Calculated properties

formula; symmetry; system; method; energy relative to the unstrained cell [meV/atom]; mean in-plane stress, positive in tension [GPa]
BaSrTi2O6; P4/mmm; -3% equibiaxial strain in (110), other strain components zero; PET-MAD-S 1.6 (machine-learned potential); 31.69; -14.74